Simulation summary

monoclinic TiSiO4 (space group C2) (biaxial ε∥ = -1%, (001) plane) was studied in MS2 (remark: doubtful), where its harmonic average of the effective mass of holes over crystal directions equals 1.970 m0.

Within MS2, Cs2PbSe3 (space group C2/m) (remark: doubtful) is found to have a harmonic average of the effective mass of holes over crystal directions of 0.629 m0.